Calculated properties

PBEsol run on InGaAl4N6 (space group P3m1) finished: hole effective mass mh* harmonically averaged over directions = 0.764 m0, Hill shear modulus = 98.04 GPa, Hill Young's modulus EH = 249.8 GPa, C11 = 326.3 GPa, C12 = 122.2 GPa
r2SCAN run on MgHfZrIn3 (space group I4/mmm) finished: mean atomic volume = 21.9 Å3/atom
LDA run on SrHgF4 (space group P4/mmm) finished: calculated direct gap Eg,dir = 2.247 eV
OFR2 run on LuZrTi2P2 (space group I4mm) finished: mean atomic volume = 16.9 Å3/atom
rSCAN run on rock-salt NaBr (space group Fm-3m), +2% uniaxial strain along [110], other dimensions held finished: average electron effective mass = 0.32 m0
HSE06 run on Ga6AlAsSb6 (space group Imm2) finished: calculated energy gap = 0.96 eV
r2SCAN+rVV10 run on LiZnAs (space group R-3m) finished: average electron effective mass = 0.11 m0
LDA run on NaBiSSe (space group R3m) (remark: doubtful) finished: hole effective mass mh* harmonically averaged over directions = 0.719 m0